Computed values

r²SCAN gives P substituting for N (site 3 of 4) in Ta3W3C2N4 [P3m1] (1 in 16) a substitutional energy of 2.77 eV.

PBEsol predicts that an I(S) center (site 1 of 2) in monoclinic Sn₄AsSeS₂ [No. 10] (sublattice concentration 1/8) has a substitutional energy of 0.58 eV.

rVV10 predicts that a lutetium-for-antimony substitution in tetradymite-type Sb2SeTe2 (1 in 14) has a substitutional energy of -3.16 eV.

GAM gives a Hg(Al) center (next to 2 N) in monoclinic Ga₃Al₂N₂As₃ [No. 8] (sublattice concentration 1/8) (remark: doubtful: it includes the strain energy of another functional's geometry) a substitutional energy of 1.06 eV.

PBEsol gives a Sb(Te) center (site 4 of 4) in rhombohedral ordered Hg₀.₂₅Zn₀.₇₅Te [No. 160] (sublattice concentration 1/16) a substitutional energy of 1.26 eV.

BEEF-vdW predicts that a Br(Cl) center in rhombohedral Ba₂AuO₂Cl [No. 166] (sublattice concentration 1/7) (remark: doubtful: it includes the strain energy of another functional's geometry) has a substitutional energy of 0.42 eV.

r2SCAN+rVV10 gives a Sn(Al) center in tetragonal ordered In₀.₂₅Ga₀.₅Al₀.₂₅P [No. 82] (sublattice concentration 1/5) a substitutional energy of 2.51 eV.

SOGGA predicts that a Cu(Pd) center in orthorhombic Mg₅PdZn₂ [No. 69] (sublattice concentration 1/4) has a substitutional energy of 1.37 eV.

N12 gives a Na(W) center in ε-Fe2N-type W₂C (sublattice concentration 1/18) a substitutional energy of 2.47 eV.

rMS-RPBEl gives a Cl(O) center in tetragonal Cs₃IrO₄ [No. 139] (sublattice concentration 1/16) (remark: doubtful: it includes the strain energy of another functional's geometry) a substitutional energy of -0.27 eV.

PBEsol gives an Al(Zn) center in rhombohedral ZnBi₂MnO₆ [No. 146] (sublattice concentration 1/4) a substitutional energy of -3.22 eV.

PET-OMat-S (machine-learned potential) predicts that a S(Ge) center (5-fold site) in tetragonal Ru₂Ge₃ (sublattice concentration 1/24) has a substitutional energy of 0.94 eV.

SevenNet-l3i5 (machine-learned potential) gives a La(Zr) center in AlB2-type ZrB₂ [No. 191] (sublattice concentration 1/8) a substitutional energy of 3.46 eV.

BEEF-vdW predicts that a Hg(Cu) center in orthorhombic SrYCuSeTe₂ [No. 63] (sublattice concentration 1/6) (remark: doubtful: it includes the strain energy of another functional's geometry) has a substitutional energy of 1.52 eV.

r²SCAN gives a Zn(Be) center in tetragonal BeHgS₂ [No. 122] (sublattice concentration 1/8) a substitutional energy of 0.51 eV.

r2SCAN+rVV10 gives a Si(As) center (next to 6 Nb) in hexagonal TaNbCAs [No. 187] (sublattice concentration 1/8) a substitutional energy of 0.59 eV.

MACE-MPA-0 (machine-learned potential) predicts that an As(Sb) center in triclinic Ni₂Sn₂Sb [No. 2] (sublattice concentration 1/6) has a substitutional energy of -0.08 eV.

PET-OMAD-S (machine-learned potential) gives a Cd(Hg) center in monoclinic Cu₂HgGeSe₂Te₂ [No. 5] (sublattice concentration 1/4) a substitutional energy of -0.53 eV.

MACE-MPA-0 (machine-learned potential) gives an Ag(Cu) center (site 2 of 2) in monoclinic Cu₂I₃ [No. 9] (sublattice concentration 1/12) a substitutional energy of 0.02 eV.

SevenNet-0 (machine-learned potential) gives a Zr(Ti) center in tetragonal TiNbCo₄Al₂ [No. 115] (sublattice concentration 1/4) a substitutional energy of 0.64 eV.

mBEEF predicts that a Pb(Mg) center in tetragonal MgRh₂Pt [No. 123] (sublattice concentration 1/8) (remark: doubtful: it includes the strain energy of another functional's geometry) has a substitutional energy of 1.98 eV.

AM05 predicts that an Ag(Si) center in B20 CoSi (sublattice concentration 1/16) (remark: doubtful: it includes the strain energy of another functional's geometry) has a substitutional energy of 3.65 eV.

PBEsol gives a Cu(Pt) center (site 3 of 3) in orthorhombic La₂Pt₄Al₃Si [No. 21] (sublattice concentration 1/12) a substitutional energy of 1.80 eV.

PET-OMat-S (machine-learned potential) predicts that a Lu(Nb) center in Nb₂AlC MAX phase (sublattice concentration 1/16) has a substitutional energy of 0.34 eV.

HSE06 gives Ga substituting for Ge in Zr3Nb2Ge3 [P63/mcm] (1 in 12) a substitutional energy of 0.44 eV.

HSE06 predicts that an Al(Ge) center (next to 4 Co) in orthorhombic Sr₂RuCo₃Ge₄ [No. 21] (sublattice concentration 1/12) (remark: doubtful: it includes the strain energy of another functional's geometry) has a substitutional energy of 0.54 eV.

HSE06 gives a Zn(Bi) center in monoclinic Rb₂LaBiSe₄ [No. 10] (sublattice concentration 1/4) a substitutional energy of 1.25 eV.

r²SCAN predicts that a B(C) center (site 3 of 3) in triclinic Sn₃Si₄C₃ [No. 1] (sublattice concentration 1/9) has a substitutional energy of -0.72 eV.

PET-OMat-S (machine-learned potential) gives Bi incorporated on the Al sublattice (next to 3 C) in Al₆C₃N₂ [R-3m] (1/18 substitution) a substitutional energy of 5.26 eV.

HSE06 predicts that a K(Bi) center (site 2 of 2) in triclinic BiTaO₄ [No. 2] (sublattice concentration 1/4) has a substitutional energy of 1.92 eV.

optB86b-vdW predicts that a Co(Ni) center in orthorhombic NiBiTe [No. 31] (sublattice concentration 1/8) (remark: doubtful: it includes the strain energy of another functional's geometry) has a substitutional energy of 0.22 eV.

PET-OMAD-S (machine-learned potential) gives a Cu(Nb) center in cubic NbO [No. 221] (sublattice concentration 1/12) a substitutional energy of 2.53 eV.